Simulation summary

the reaction Ir(MeCp)(chd)(g) + 12 (CH3)2NNH2(g) → Ir(s) + 12 CH3NCH2(g) + 12 HCN(g) + 39/2 H2(g) (chd: 1,3-cyclohexadiene) was studied in RPBE//rev-vdW-DF2 (remark: this method missed its lab check, putting depositions too far uphill), where its reaction energy (electronic) equals 16.26 eV, its ΔrG at 200 °C, pi = 1 bar for every gas equals -10.81 eV, its ΔrG at 300 °C, pi = 1 bar for every gas equals -15.26 eV and its ΔrG at 400 °C, pi = 1 bar for every gas equals -19.77 eV.
The reaction O-H* + GaCl3 → O-GaCl2* + HCl on amorphous SiO2 surface with an OH density of 4.1 nm⁻² (lateral cell area 1.45 nm², under 10 Pa of gas) was studied in transition-state theory on optB88-vdW//r²SCAN+rVV10 (remark: r2SCAN+rVV10 missed its lab check on sticking probabilities; one patch of a glass that a learned potential made; the adsorbed and transition states count from slightly different forms of the surface; the reference surface relaxed to a lower form; the slab has a lower form), where its Arrhenius activation energy of the reaction from the adsorbed state at 250 °C equals 0.68 eV and its log10[k(250 °C)/s⁻¹] for the adsorbed precursor state reacting equals 5.3.
Si3H8 adsorbed on Si-terminated TaSi2(10-12) precovered with 6.5 I per nm² (supercell area of 1.53 nm²) was studied in optB88-vdW//rev-vdW-DF2 (remark: the same calculation in rev-vdW-DF2 missed its lab check on clean surfaces; the surface itself rearranges; an adsorbed state may be short-lived; it may split as it lands; the search may have missed a lower arrangement of the layer), where its ΔE_ads (negative for stable adsorption) equals -0.57 eV.
the gas-phase reaction Zn(acac)2 → Zn(acac) + acac (acac: acetylacetonato) was studied in PBE0-D3(BJ), where its R(Zn-O_LG) in the reactant, LG = leaving group equals 1.937 Å, its total Mayer-Wiberg bond order to the leaving ligand equals 0.42, its atoms-in-molecules (AIM) charge on the leaving ligand in the reactant equals -0.69 e and its vertical electronic dissociation energy (unrelaxed fragments) equals 474 kJ/mol.